Calculated properties

r2SCAN-D4//ωB97X-D3(BJ) run on gas-phase dissociative ionization e⁻ + SiCl4(NHMe2) → SiCl4 + HNMe2⁺ + 2 e⁻ (remark: not checked against measurements) finished: thermochemical threshold at 0 K = 8.10 eV
r2SCAN+rVV10//rev-vdW-DF2 run on elementary step SiH2N(C(CH3)(NCH3))(CH3)* → SiHN(C(CH3)(NCH3))(CH3)* + H* on NiSi(111) with mixed Ni/Si termination (remark: not checked against measurements; the surface itself rearranges) finished: reaction energy for separately adsorbed reactants and products = -0.41 eV
ωB97M-V//ωB97X-D3(BJ) run on gas-phase dissociative ionization e⁻ + ZnEt(NEt2) → ZnEt + NEt2⁺ (rearranged) + 2 e⁻ (remark: not checked against measurements) finished: thermochemical threshold at 0 K = 8.10 eV
rev-vdW-DF2 with HSE06 band edges run on tetragonal BaTiO3 in P4mm, Ru on Ba's site, with the pure elements as reservoirs (remark: the perfect host is probably unstable at 0 K; not checked against measurements) finished: E_form (E_F at midgap) = 7.58 eV, stable charge state q at midgap E_F = 2 e
rev-vdW-DF2 run on parallel bilayer of GaS on H-MoTe2 sliding from AbA BccB to AbA CaaC stacking, stacking order: bottom → top, anions: uppercase, in-plane lattices: strained to match (remark: not checked against measurements) finished: cell parameter a = 3.561 angstrom, change in electrostatic potential difference across the slab (vacuum above minus vacuum below) = 65.1 mV, switchable vertical polarization in 2D (half the absolute difference in areal dipole density between the two states) = 0.288 pC/m
RPBE on rescaled r2SCAN geometries run on Pd2Si in P-62m, free-standing 0.47 nm diameter [2-1-10] nanowire, 8 atoms per repeat, as Pd5Si3 (remark: partly reconstructed from the ideal cut; functionals differ widely on its moments) finished: N(E_F) = 0.649 states/(eV atom)
r2SCAN run on InGaZnO4 in the amorphous phase, O atom (bonded to 2 In, 1 Ga and 1 Zn; 3.49 Å from the defect) at interstitial H (charge +1; as a hydroxyl; nearest metals Ga at 2.5 Å, Zn at 2.6 Å, Zn at 2.7 Å, In at 2.7 Å and Zn at 3.1 Å) (remark: not checked against measurements; a learned potential made the glass; without the cell's charged background, about 0.2 eV higher per unit of positive charge; with the core hole its sign may differ) finished: O 1s binding energy shift without final-state effects, relative to the O average in the defect-free film = 0.06 eV, O 1s binding energy shift in the initial-state approximation, relative to the same atom without the defect = 0.11 eV
r2SCAN run on ZrC in Fm-3m, (211) facet, 15.4 Å slab, relaxed in the 1×1 cell, a cut that shares one atomic plane's atoms between the two sides, with C outermost on one side and Zr on the other, on the side cut with Zr outermost, for the Zr atom 1.83 Å below the outermost atom (remark: may depend on the slab's thickness; a molecule has left the face, so the crystal has begun to decompose; r2SCAN probably overstates the clean faces' magnetism) finished: atomic displacement along the outward surface normal from the bulk-truncated position = -0.08 angstrom, displacement parallel to the surface from the ideal bulk site = 0.07 angstrom, Bader charge = 1.82 e, shortest zirconium-carbon distance = 2.217 angstrom, magnetic moment on the atom = 0.10 Bohr magnetons
r2SCAN+rVV10 run on clean tungsten (110) surface, MoO2Cl2 adsorbed on a full inhibitor layer of bis(dimethylamino)dimethylsilane (bound by SiMe2(NMe2)2 → SiC4H12N* + C2H6N*; 1.3 per nm²), supercell area of 1.48 nm² finished: minimum O(molecule)–W(surface) distance = 2.08 angstrom, minimum Mo(molecule)–W(surface) distance = 2.65 angstrom, elevation of the precursor's Mo above the highest non-hydrogen atom of the undisturbed layer = -1.5 angstrom, q_Bader of the adsorbed molecule = -2.35 e
a mean-field microkinetic model on r2SCAN+rVV10//rev-vdW-DF2 (worse than guessing on published processes) run on two-step thermal ALD of Rh on Rh(111) (first CpRh(CH2=CHCH=CH2), then HCHO), doses: 10 Pa for 2 s then 100 Pa for 10 s, with 5 s purges (remark: this model missed its lab check; the precursor already loosens a ligand as it lands; the model has no sink for the precursor's carbon, so any that stays limits growth; the slab's lower magnetic state isn't used; no growth of Rh, with solid C favoured; that may be false, as this functional puts deposition too far uphill) finished: net growth per cycle (GPC) of Rh at 100 °C = 0.00 atoms/nm², net growth per cycle (GPC) of Rh at 200 °C = 0.00 atoms/nm², net growth per cycle (GPC) of Rh at 300 °C = 0.00 atoms/nm²
harmonic transition-state theory on RPBE//rev-vdW-DF2 run on *Ta(CH3)3Cl2 → *Ta(CH3)2Cl2 + *CH3 on the Si-terminated (10-12) facet of TaSi2 (remark: the surface itself rearranges) finished: common logarithm of the rate constant of the back reaction in s⁻¹ per site, at 300 °C and unit coverages = -1.2
transition-state theory on rev-vdW-DF2//r2SCAN+rVV10 run on a-SiO2 with a surface OH coverage of 4.1 per nm², reaction O-H* + Si2Cl6 → O-Si(SiCl3)Cl2* + HCl at a full inhibitor layer of (dimethylamino)trimethylsilane (bound by SiMe3(NMe2) + H* → SiC3H9* + C2H7N; 2.8 per nm²), cell footprint 1.45 nm², gas pressure set to 10 Pa (remark: not checked against measurements; one patch of a glass that a learned potential made; the slab has a lower form; with estimated vibrations) finished: log10(r_net / s⁻¹) per site at 250 °C, competing reactions neglected = -22.7, log10(r_net / s⁻¹) per site at 400 °C, competing reactions neglected = -18.0, log10(r_net / s⁻¹) per site at 550 °C, competing reactions neglected = -15.0